Computed values

At the r2SCAN+rVV10 on rescaled rev-vdW-DF2 geometries level, S in place of one Si atom 4.5 Å below the Mo/Si-terminated tetragonal MoSi2(110) surface (remark: the same calculation in rev-vdW-DF2 missed its lab check on pure metals) shows a substitution energy (S taken from gaseous H2S minus H2, Si returned to solid Si) of 1.35 eV.
According to rev-vdW-DF2, subsurface interstitial O under the Al-terminated RuAl(100) surface (the most weakly bound atom of an adsorbed layer of 5.6 O atoms/nm² (4 per cell), with the others left on the surface, most stable site 2.15 to 4.3 Å deep) has a height of O above the clean surface's top atoms of -2.61 Å, a distance from O to the nearest Al of 1.80 Å, a distance from O to the nearest Ru of 2.22 Å, a distance from O to the nearest other O of the layer of 4.95 Å and a Bader charge of O of -1.40 e.
At the HSE06-D3(BJ)//r2SCAN+rVV10 level, the ligand transfer F* + HCOOH → HCOO* + HF, which hands HCOO to a top La atom (originally bonded to 9 F) on LaF$_{3}$(0001) (simulation cell with a 1.33 nm² cross-section parallel to the surface) (remark: not checked against measurements) shows an adsorption energy before reaction (negative if bound) of -0.96 eV, a reaction energy (from the separated reactants to the separated products) of -0.05 eV, a reaction energy (from the separated reactants to the adsorbed products, before desorption) of -0.89 eV and a desorption energy of the gaseous product of 0.85 eV.
According to r2SCAN, oxygen vacancy with 2 incorporated fluorine atoms near the interface of amorphous HfO$_{2}$ on amorphous SiO$_{2}$ (at a depth of 1.5 Å in amorphous SiO$_{2}$ from interface 1) (remark: one site in one model; not checked against measurements) has a binding energy (positive if bound) relative to 2 separate atoms of interstitial F 4.8 Å into the amorphous SiO2 (Fermi level at the VBM of amorphous HfO2) of 5.44 eV, a binding energy (positive if bound) relative to 2 separate atoms of interstitial F 4.8 Å into the amorphous SiO2 (Fermi level at mid-gap of amorphous HfO2) of 5.44 eV and a binding energy (positive if bound) relative to 2 separate atoms of interstitial F 4.8 Å into the amorphous SiO2 (Fermi level at the CBM of amorphous HfO2) of 1.83 eV.
At the HSE06 level, near-interface C interstitial in the nitrided SiO$_{2}$/4H-SiC(11$\bar{2}$0) stack (bonded to 1 C + 2 Si at q = +2 and 1 C + 3 Si at q = -2, 4H-SiC, 7.3 Å from interface 2) (remark: one site in one model; shallow levels aren't counted) shows a stable charge with the Fermi level at the VBM of 4H-SiC of 2 e and a stable charge with the Fermi level at the CBM of 4H-SiC of -2 e.
At the HSE06 on r2SCAN+rVV10 geometries level, Al$_{2}$SeTe$_{2}$ monolayer, α-In$_{2}$Se$_{3}$ structure, selenium-aluminum-tellurium-aluminum-tellurium from the bottom (relaxation started from the polar configuration with the tetrahedral metal site below the octahedral one) (remark: not checked against measurements; another form is lower than the polar one) shows an out-of-plane 2D polarization (positive upward) of -12.50 pC/m and an electrostatic potential step (vacuum above minus below) of -1.411 V.
At the HSE06 level, a substitutional sulfur impurity at the oxygen site complexed with the oxygen vacancy in baddeleyite-type HfO$_{2}$ (first O site 3-coordinate by Hf, mean 2.08 Å, second O site 3-coordinate by Hf, mean 2.08 Å, spin-only moments 1 μB (charge -1) and 0 μB (charge -2)) (remark: it has rearranged away from the named sites; one charge is never the lowest (negative U); such energies were too low in their lab check) shows a vertical photoionization energy (electron release from charge -2) of 1.12 eV.
According to LAK on r2SCAN geometries, a Ga atom (bonded to 4 O at 1.80 to 1.92 Å) (the lower in coupling of 2 such) in amorphous In-Ga-Zn oxide (In:Ga:Zn = 1:2:1) (defect-free, quenched sample 5) (remark: such values missed their lab check; a learned potential made the glass) has a quadrupole coupling C_Q of ⁷¹Ga of -12.9 MHz.
According to r2SCAN+rVV10//rev-vdW-DF2, cleavage of SiH$_{2}$Cl$_{2}$* into SiHCl$_{2}$* + H* on a TaSi$_{2}$(10$\bar{1}$2) slab terminated by Si and pre-covered by 7.9 CH$_{3}$O per nm² (1.53 nm² of surface per periodic cell) (remark: the same calculation in rev-vdW-DF2 missed its lab check on clean surfaces' barriers; the surface itself rearranges; the layer rearranges into a lower form than its reference; an adsorbed state may be short-lived; it may split as it lands; the layer has a lower arrangement that the search missed; counts from the reactant's rearranged layer; the top may be too high, as its layer is in a higher form than the reactant's; the search may have missed a lower arrangement of the layer; may include a further rebuilding of the surface; the barrier may be too low, as DFT didn't follow the whole path) has an activation barrier from the adsorbed reactant of 0.70 eV.
According to PBEsol, Zn$_{0.67}$Mg$_{0.33}$O:Ce with compensating cation vacancies, layered hexagonal with the layers fixed flat, cation-site fractions 4.17% Ce and 4.17% vacant (relaxed lattice parameters and positions (zero stress), one Zn$_{28}$Mg$_{16}$Ce$_{2}$O$_{48}$ SQS, no configurational averaging) (remark: not checked against measurements) has a lattice constant a of 3.467 Å and a lattice constant c of 4.414 Å.
According to optB86b-vdW on r2SCAN geometries, a substitutional chromium impurity at the silicon site in molybdenum silicide (Mo$_{3}$Si) [Pm$\bar{3}$n] (remark: not checked against measurements) has a solution energy (against bulk Cr and bulk Si) of 1.96 eV.
According to r2SCAN, the sulfur vacancy complexed with the tungsten vacancy in 2H-WS$_{2}$ [P6$_{3}$/mmc] (2H stacking, cell parameters taken from experiment, defect charge -2) (remark: such values missed their lab check, which had only other elements; the ground state's spin is unsure) has an initial-state S 2p binding-energy shift from the perfect crystal (one atom 3.9 Å from the defect's centre) of -0.40 eV, an initial-state S 2p binding-energy shift from the perfect crystal (mean over 2 atoms 4.0 Å from the defect's centre) of -0.79 eV and an initial-state W 4f binding-energy shift from the perfect crystal (mean over 2 atoms 4.0 Å from the defect's centre) of -0.67 eV.
At the LC-ωPBE-D3(BJ)/SMD//B3LYP-D4 level, the aqueous reaction of the OH⁻ ion with TiF$_{3}$-NH$_{2}$ (a model cluster for the oxidised surface of titanium nitride) that breaks the Ti–N bond (explicit solvation by 3 extra waters, 1 molar etchant, hydrolytic mechanism) (remark: this method missed its lab check; includes the metal's uptake of water; the metal may hold too few waters) shows a Gibbs energy of the reactant complex relative to the separated reactants (25 °C) of -148.5 kJ/mol, a Gibbs energy of the transition state relative to the separated reactants (Ti-N breaks, 25 °C) of -116.4 kJ/mol and a Gibbs energy of the product complex relative to the separated reactants (25 °C) of -138.8 kJ/mol.
At the r2SCAN on r2SCAN+rVV10 geometries level, a substrate-free HfO$_{2}$ film 6 cation layers thick, cut parallel to the (001) plane of the monoclinic P21/c crystal (2 × 1 lateral supercell, no passivation, Lu_Hf ×2 and V_O ×1 per 53 Å² cell, dopants in the mid-slab layers) (remark: not checked against measurements) shows a solution energy (taking up bixbyite Lu2O3 and giving off monoclinic HfO2) of 0.804 eV per Lu and a magnitude of the change on doping in the vacuum-level step of 0.19 eV.
According to HSE06 on r2SCAN geometries, diamond (Fd-3m structure) in which indium substitutes for 1.56% of the carbon atoms (2.8×10²¹ impurities per cubic centimeter) (periodic dopants in charge state q = 0, undoped lattice parameters from r2SCAN, w/o SOC) (remark: not checked against measurements; the valence band edge is ill-defined) has a computed mean energy of the minority-spin In p level in the gap (above the valence band edge) of 1.21 eV, a computed bottom of the minority-spin In p level in the gap (above the valence band edge) of 1.09 eV, a computed top of the minority-spin In p level in the gap (above the valence band edge) of 1.31 eV, a filling of the minority-spin In p level in the gap of 67 % and a share on In of the minority-spin In p level in the gap of 27 %.
At the ωB97M-V//ωB97X-D3(BJ) level, the gas-phase dissociation SiCl3(hmds)⁻ → SiCl2(hmds) + Cl⁻ (hmds: bis(trimethylsilyl)amido) (remark: not checked against measurements) shows a dissociation energy at 0 K of 1.54 eV.
At the PBEsol on r2SCAN geometries level, a substitutional germanium impurity at the tantalum site in tantalum nitride (Ta$_{4}$N$_{3}$) [I4/mmm] (ordered-vacancy NaCl-type structure, most stable of the symmetry-inequivalent sites) (remark: not checked against measurements) shows a solution energy (against bulk Ge and bulk Ta) of 2.57 eV.
According to r2SCAN, an O atom (bonded to 3 In; 2.57 Å from the defect) at an O vacancy holding two H (charge 0; as two H on metals; the missing O was bonded to 3 In and 1 Ga; nearest metals Ga at 1.8 Å, In at 2.3 Å, In at 2.4 Å, In at 2.5 Å and In at 3.6 Å) in a-InGaZnO (In:Ga:Zn = 10:1:1) (remark: not checked against measurements; a learned potential made the glass; includes a lasting rearrangement of the glass; with the core hole its sign may differ) has an initial-state O 1s binding-energy shift (relative to its element's mean in the defect-free film) of -0.19 eV and an initial-state O 1s binding-energy shift (relative to the same atom without the defect) of -0.02 eV.
According to r2SCAN on r2SCAN+rVV10 geometries, a V atom (in C6H14O3V; bonded to 3 O, and to Si of the surface) of the adsorbed product of the step Si-H* + VO(OiPr)3 → Si-VO(OiPr)2* + iPrOH on Si(100)-(2×1):H with H–Si–Si–H dimers (coverage 0.85 × 10¹⁴ cm⁻²) (remark: the product may have lower forms; less sure, as electrons probably drifted into a level that the hole pulls down) has a Bader charge of V (with the core hole, counting its charge) of 1.50 e and an adsorbate's gain of Bader electrons with the core hole (which overstates the charge transfer) of 0.69.
According to optB88-vdW on rev-vdW-DF2 geometries, an ordered monolayer of the sulfonic acid C12H26O3S (R-SO3H → RSO3* + H*, R = dodecyl, H* on a surface anion) on pristine (110) surface of rutile SnO$_{2}$ (molecules packed at 4.66 per nm², 2 to a cell) (remark: this kind of calculation missed its lab check; sensitive to the slab's thickness; such changes were mostly too negative; not every molecule is bonded to the surface) has a change in work function on coating (the step in the vacuum level, with no band bending) of -1.25 eV.
According to PBEsol, the band of the umbrella of CH3 bonded to Si (3 modes per cell) at the reacting site before the step O-H* + HfCl4 → O-HfCl3* + HCl on α-cristobalite SiO$_{2}$(101) surface with 2.4 trimethylsiloxy and 2.4 OH groups per nm² (cell covering 1.6 square nanometres) (remark: not checked against measurements; one of several forms of this termination; rough, from few k-points) has an infrared intensity (per cell, summed over both in-plane directions) of 150 km/mol.
According to r2SCAN+rVV10, the reaction H* → H(g) (desorption of a radical) at a surface As adatom on otherwise clean InAs(111)B-2×2 (with a bare neighbouring As atom, 1.92 nm² surface cell) (remark: includes a rearrangement of the surface; the surface rearranged as it relaxed) has a length of the As-H bond before it breaks of 1.53 Å.
According to r2SCAN+rVV10, the reaction Si-O + H2 → Si-H + H-O of one molecule with one Si-O bond in ZrSiO$_{4}$ in the amorphous state (at one 1.59 Å bond chosen for a low-energy saddle point, where the Si under attack has 4 O neighbours and the leaving O has 1 Si and 1 Zr, its other bond lying at 126° to this one) (remark: this method missed its lab check on reaction energies; a learned potential made the glass; other bonds change too; the search is unsure in glasses with a metal; the attacked bond doesn't fully break) has a reaction energy (from the free gas and the empty glass, negative if favourable) of 1.09 eV.
According to binary-encounter-Bethe (BEB) theory on G0W0 levels//ωB97X-D3(BJ), gaseous SbHF2 (name: difluorohydridoantimony) (remark: not checked against measurements) has an electron energy at the peak of the ionization cross section of 89 eV.
At the r2SCAN on r2SCAN+rVV10 geometries level, the reaction B-N + HCl → B-Cl + H-N of one molecule with one B-N bond in amorphous sp²-BN (one bond selected for low E$_{TS}$, r = 1.45 Å, CN(attacked B) = 3 N, CN(leaving N) = 3 B, θ(B–N–B) = 112° and 115° relative to the bond) (remark: the same calculation in r2SCAN+rVV10 missed its lab check on reaction energies; the glass is a bond-switching model; the molecule falls apart with next to no barrier; the attacked bond doesn't fully break) shows a reaction energy (from the free gas and the empty glass, negative if favourable) of -0.68 eV.
At the transition-state theory on HSE06-D3(BJ)//r2SCAN+rVV10 level, the reaction CH3* → CH2* + H* (decomposition of an adsorbed fragment; the group's H moves to a surface Ge atom that is bonded to its site, and its C atom bonds to a surface Ge atom that is bonded to its site) at neighbouring atoms of two dimers in one row (Ge-CH3 and Ge-H) on otherwise uncovered germanium (001) surface with 2×1 periodicity (cell cross-section 2.56 nm² parallel to the surface) (remark: r2SCAN+rVV10 missed its lab check on barriers) shows a log10 of the rate constant of crossing the barrier in s⁻¹ (300 °C) of -3.9, a log10 of the rate constant of crossing the barrier in s⁻¹ (400 °C) of -1.5 and a log10 of the rate constant of crossing the barrier in s⁻¹ (500 °C) of 0.3.
At the DD-r2SCAN level, a substitutional phosphorus impurity at the oxygen site in β-Ga$_{2}$O$_{3}$ [C2/m] (3-coordinate O site, mean O–Ga bond length 1.91 Å, spin-only moments 1 μB (charge +2) and 0 μB (charge +1), charge +1 in a higher-lying local minimum) (remark: one charge is never the lowest (negative U); such values missed their lab check) shows a relaxation energy (charge +2, from the geometry of charge +1) of 1.24 eV, a Huang Rhys factor (charge +2, from the geometry of charge +1) of 38, an effective phonon energy (charge +2, along the +2/+1 configuration coordinate) of 28 meV, a relaxation energy (charge +1, from the geometry of charge +2) of 1.27 eV, a Huang Rhys factor (charge +1, from the geometry of charge +2) of 36 and an effective phonon energy (charge +1, along the +2/+1 configuration coordinate) of 31 meV.
At the r2SCAN on r2SCAN+rVV10 geometries level, an N atom (bonded to H, C and Si, and to Si of the surface; donating an H bond to N; N-C 1.51 Å, N-Si 2.17 Å, N-surface Si 1.74 Å) of intact adsorbed SiH2(NHtBu)2 on bare (0001)-oriented β-Si$_{3}$N$_{4}$ surface (coverage 0.67 × 10¹⁴ cm⁻²) (remark: the surface is metastable, as it has a lower form; partly dissociated, with a bond stretched by over 18%; at best metastable, as a reacted form is lower) shows a Bader charge of N (ground state) of -1.69 e, a Bader charge of N (with the core hole, counting its charge) of -1.45 e and an adsorbate's gain of Bader electrons with the core hole (which overstates the charge transfer) of 0.24.
At the HSE06 on r2SCAN geometries level, an O atom (bonded to 3 In; 3.57 Å from the defect) at an O vacancy holding one H (charge -1; as H on metal; the missing O was bonded to 3 In and 1 Zn; nearest metals In at 1.6 Å, In at 2.0 Å, Zn at 2.1 Å, In at 2.7 Å and In at 3.4 Å) in a-InGaZnO (In:Ga:Zn = 5:1:3) (remark: such values missed their lab check; a learned potential made the glass; it may ionize in a larger cell; metals trap two of the electrons, and in HSE06 such forms are almost never as stable as charge +1) shows a quadrupole coupling C_Q of ¹⁷O of 4.59 MHz.
According to LAK on r2SCAN geometries, a Zn atom (bonded to 4 O; to 5 O without the defect; 3.29 Å from the defect) at an O vacancy (charge +2; the missing O was bonded to 1 Ga and 3 Zn; nearest metals Zn at 2.1 Å, Zn at 2.3 Å, Zn at 2.5 Å, Ga at 3.1 Å and Zn at 3.3 Å) in amorphous Ga-Zn oxide (Ga:Zn = 1:2) (remark: such values missed their lab check; a learned potential made the glass; includes a lasting rearrangement of the glass) has a quadrupole coupling C_Q of ⁶⁷Zn of 34.3 MHz.
At the harmonic transition-state theory on optB88-vdW//rev-vdW-DF2 level, the decomposition of surface-bound HCHO to surface-bound HCO and H on Ir(111) with 7.8 coadsorbed Cl atoms per nm² (1.03 nm² of surface per periodic cell) (remark: the same calculation in rev-vdW-DF2 missed its lab check on clean surfaces' barriers; the layer rearranges into a higher form than its reference, and a lower one may exist; the search may have missed a lower arrangement of the layer; any barrier to entering the layer is left out) shows a log10 of the reaction probability per collision from the gas (300 °C, if the layer doesn't block it) of -4.4.
According to HSE06, Ca on Al's site next to Ge on Al's site in alpha-Al2O3 [R-3c] (charge -1, spin 1/2, about C3 symmetry, nucleus: Ge with 6 O at 2.02 to 2.05 Å, part of the defect and with the most spin) (remark: this charge is never the stable one; the isotropic part lacks core polarization) has an isotropic ⁷³Ge hyperfine coupling a of -1603 MHz and an axial ⁷³Ge hyperfine coupling b (A∥ = a + 2b) of -2.14 MHz.